Computed values

When Al2SnO5 in Pnnm, No. 58 is calculated with r2SCAN+rVV10, the mass density is 4.27 g/cc, the energy above the convex hull of competing phases is 111 meV atom⁻¹ and the cohesive energy is 5.88 eV per atom.
We ran r2SCAN meta-GGA on La3ZrN4 in R-3m, No. 166 and found that its mass density is 7.09 g/cc, its energy above the convex hull of competing phases is 62 meV atom⁻¹, its cohesive energy is 6.16 eV per atom and its density of states at the Fermi level is 0.20 per eV per atom.
We ran r2SCAN meta-GGA on TaMoCrC in P6_3mc, No. 186 and found that its calculated bandgap is 0.00 eV.
When Mn2Au3Sb3 in C2/m, No. 12 is calculated with r2SCAN+rVV10, the mass density is 10.33 g/cc, the energy above the convex hull of competing phases is 77 meV atom⁻¹, the cohesive energy is 3.47 eV per atom and the density of states at the Fermi level is 0.32 per eV per atom.
We ran rev-vdW-DF2 on Bi4PoTe4Se in C2/m, No. 12 and found that its magnetic moment is 0.00 μ_B/atom.
When CoRu(10-11) in P6_3/mmc, No. 194 is calculated with r2SCAN meta-GGA, the WF is 4.63 eV.
We ran r2SCAN meta-GGA on Bi2MgO6 in P42/mnm and found that its modulus of elasticity in shear is 70 GPa and its Young's modulus (Y) is 181 GPa.
When TiTaCr in P3m1, No. 156 is calculated with r2SCAN meta-GGA, the mass density is 9.81 g/cc, the energy above the convex hull of competing phases is 72 meV atom⁻¹, the cohesive energy is 5.31 eV per atom and the density of states at the Fermi level is 0.83 per eV per atom.
We ran r2SCAN+rVV10 on Sc5Sb3Te12 in P2/m, No. 10 (without spin polarization) and found that its heat of formation is -0.89 eV per atom.
When CaAuBi in F-43m, No. 216 is calculated with r2SCAN+rVV10, the heat of formation is -0.79 eV per atom.
When Al2VO4 in P4_122, No. 91 is calculated with HSE06 hybrid DFT, the calculated bandgap is 3.17 eV.
We ran r2SCAN meta-GGA on SrNbVO6 in Pnc2 and found that its volume is 14.2 Å^3/atom.
We ran PBEsol+DMFT at 600 K with a fixed double counting, paramagnetic on Ni3Pd4Zn in P4/mmm, No. 123 (double counting: fixed, kelvin: 600) and found that its paramagnetic DMFT band gap is 0.0 eV, its m*/m_DFT from DMFT is 2.40, its DMFT Sommerfeld coefficient per mole of formula units is 74.0 mJ/(mol K²), its largest persistent on-site moment along one axis in the paramagnetic DMFT solution is 0.60 μB and its maximum instantaneous local moment along a single axis (DMFT) is 1.05 μB.
When tetragonal TlInTe2 is calculated with G₀W₀@r2SCAN (with r2SCAN's spin-orbit coupling added), the calculated smallest direct gap from G0W0 with spin-orbit coupling is 1.21 eV and the smallest vertical gap minus band gap by single-shot GW including spin-orbit effects is 0.10 eV.
When Be4N2Se in Fd-3m, No. 227 is calculated with HSE06 hybrid DFT, the calculated smallest direct band-gap energy E_g,dir is 3.91 eV.
When B3NO6 in C2 is calculated with DD-RSH-CAM, the calculated DD-RSH-CAM direct–fundamental gap difference E_g,dir − E_g is 0.00 eV.
When Zr4PtGa3(210) in Amm2, No. 38 is calculated with r2SCAN meta-GGA, the surface energy σ is 1.64 J/m2.
When Ca2AlAsO6 in P2_1/c, No. 14 is calculated with HSE06 hybrid DFT, the calculated smallest direct band-gap energy E_g,dir is 4.68 eV.
When Ba2La2NiAs4 in P2/m, No. 10 is calculated with r2SCAN meta-GGA, the heat of formation is -1.33 eV per atom.
We ran r2SCAN meta-GGA on LaNbO3 in Pca2_1, No. 29 and found that its magnetic moment is 0.00 μ_B/atom.
We ran r2SCAN meta-GGA on SrCuAsF7 in P-1, No. 2 and found that its heat of formation is -2.67 eV per atom.
When Li5GaS4 in P2_1/m, No. 11 is calculated with r2SCANh, the calculated smallest direct band-gap energy E_g,dir is 4.31 eV, the mass density is 2.31 g/cc and the energy above the convex hull of competing phases is 16 meV atom⁻¹.
We ran r2SCAN meta-GGA on Hf5MnSb3 in P63/mcm and found that its calculated bandgap is 0.00 eV.
We ran r2SCAN+rVV10 on Sr2MnAuTe2F3 in R-3m, No. 166 and found that its calculated bandgap is 1.02 eV.